Calculated properties

harmonic transition-state theory on rev-vdW-DF2 gives the reaction MoO2I2* → MoO2I* + I* on Mo(321) precovered with 12.6 NH per nm² (1.11 nm² cell) (remark: this method missed its lab check on clean surfaces' barriers; may be too fast, as any rise to the separated fragments isn't counted) a base-10 logarithm of the reaction probability per incident gas molecule at 300 °C, if not blocked by the layer of 0.0.
RPBE + harmonic transition-state theory on rescaled r2SCAN geometries and vibrations gives S migration by the interstitial mechanism in WC (space group P-6m2) (at rest S takes a site of C and pushes that atom out, in the fastest direction, within the (001) plane, under 1 bar each of H2S and H2, as if the solution stayed dilute and no compound formed) (remark: not checked against measurements; the small cell strains the saddle, raising its energy; a lower path may have been missed) a log10 permeability in atoms/(m·s) at 100 °C of -118.4, a log10 permeability in atoms/(m·s) at 400 °C of -56.9 and a log10 permeability in atoms/(m·s) at 800 °C of -28.3.
rev-vdW-DF2 predicts that NH2 adsorbed on the (0001) surface of ruthenium precovered with 1.3 cod per nm² (1.59 nm² cell, cod: 1,5-cyclooctadiene) (remark: this method missed its lab check on clean surfaces; the clean surface's cell may differ in width) has a shift in adsorption energy vs. the clean surface (positive if weaker) of 0.14 eV.
binary-encounter-Bethe (BEB) theory on G0W0 levels//ωB97X-D3(BJ) predicts that gaseous ZrF4(PMe3) (name: tetrafluoro(trimethylphosphine)zirconium) (remark: not checked against measurements) has an electron-impact total ionization cross section (TICS) at 100 eV of 20.8 Å², an electron-impact total ionization cross section (TICS) at 200 eV of 17.5 Å², an electron-impact total ionization cross section (TICS) at 500 eV of 10.8 Å² and an electron-impact total ionization cross section (TICS) at 1000 eV of 6.69 Å².
r²SCAN gives a native O interstitial adjacent to a native O interstitial in hexagonal La2O3 (space group P-3m1) (charge -2, on the O site with 6 La at 2.73 Å) an avg. Bader charge (2 La sites, 3.1 Å from defect center) of 2.08 e, a net Bader charge of one oxygen atom located 3.1 Å from the centre of the defect of -0.77 e, a net Bader charge of one lanthanum atom located 3.4 Å from the centre of the defect of 2.08 e, an avg. Bader charge (2 La sites, 3.9 Å from defect center) of 2.08 e, a net Bader charge of one oxygen atom located 4.1 Å from the centre of the defect of -1.35 e and a net Bader charge of one lanthanum atom located 4.1 Å from the centre of the defect of 2.08 e.
r2SCAN+rVV10//rev-vdW-DF2 gives Ir(CH2CHCH2)(CO)3* → Ir(CH2CHCH2)(CO)2* + CO* on Ir(100) (remark: the same calculation in rev-vdW-DF2 missed its lab check; it probably has a faster way to split) a barrier height from the adsorbed reactant to the transition state of 0.06 eV and a transition-state energy relative to the gas-phase reactant of -5.72 eV.
harmonic transition-state theory on rev-vdW-DF2 predicts that the reaction AlI2* → AlI* + I* on Al-terminated NiAl(100) (remark: this method missed its lab check on barriers; an adsorbate has partly split) has a log10 of the forward rate constant in s⁻¹ at 200 °C of 10.3, a log10 of the forward rate constant in s⁻¹ at 300 °C of 10.6 and a log10 of the forward rate constant in s⁻¹ at 400 °C of 10.8.
ωB97M-V/SMD//B3LYP-D4 gives the first intermediate in the aqueous cleavage of the Si-C bond of SiF3-CH2Si(OH)3 (a cluster model of SiC or SiCO) by HF2⁻ (3 further explicit waters, etchant at 1 mol/L, associative path; at this point: adduct) a Wiberg index of the scissile Si–C bond to the leaving group of 0.76, a q_IAO(central Si) of 1.96 e and a q_IAO(leaving C) of -1.20 e.
HSE06 predicts that interstitial Cl near the interface of amorphous HfO2 on amorphous InGaZn4O7 (3.2 Å into the amorphous InGaZn4O7 from interface 2, bonded to 3 Hf + 1 In + 1 Zn at charge +3, bonded to 2 Zn at charge -1) (remark: one site in one model; its depth differs with its charge) has a net spin polarization N↑ − N↓ in charge state +3 of 0.00 μ_B, a shortest interatomic distance from the Cl atom to a bonded neighbour, Zn, charge state +3 of 2.542 Å and an intrinsic atomic orbital (IAO) partial charge of Cl in charge state +3 of -0.30 e.
RPBE on rescaled r2SCAN geometries predicts that a freestanding [001]-oriented nanowire, 0.48 nm in diameter, of tungsten nitride W2N (space group I41/amd) (12 atoms per repeat, as W8N4, 300 K, current along the wire) (remark: not checked against measurements; functionals differ widely on its moments) has a ballistic quantum conductance at ΔEF = -0.2 eV of 0.185 G₀, a ballistic quantum conductance at ΔEF = -0.1 eV of 0.582 G₀, a ballistic quantum conductance at ΔEF = +0.1 eV of 1.78 G₀ and a ballistic quantum conductance at ΔEF = +0.2 eV of 1.27 G₀.
r2SCAN on r2SCAN+rVV10 geometries gives the reaction Si-CH3 + H2S → Si-SH + CH4 of one molecule with one Si-CH3 bond in porous carbon-doped oxide (SiCOH) with a methyl-to-silicon ratio of 2:3 (Si27C18O45H54 supercell) (at the bond with the lowest transition state found) (remark: barely checked against measurements; the glass is a bond-switching model; probably about 0.2 eV too low, to judge by coupled cluster on molecules) a barrier height from the molecule's lowest-energy configuration adjacent to the bond of 2.45 eV.
a mean-field microkinetic model on rev-vdW-DF2 (worse than guessing on published processes) gives thermal ALD of Rh on Rh(211) from Rh(acac)(cod), then HCOOH (doses: 10 Pa for 2 s then 100 Pa for 10 s, with 5 s purges, acac: acetylacetonate, cod: 1,5-cyclooctadiene) (remark: this model missed its lab check; every site acts as a step edge in the model; the precursor already loosens a ligand as it lands; the model has no sink for the precursor's carbon, so any that stays limits growth; no growth of Rh, with solid C favoured; that may be false, as this functional puts deposition too far uphill) a net per-cycle Rh growth at 100 °C of 0.00 atoms/nm² and a net per-cycle Rh growth at 200 °C of 0.00 atoms/nm².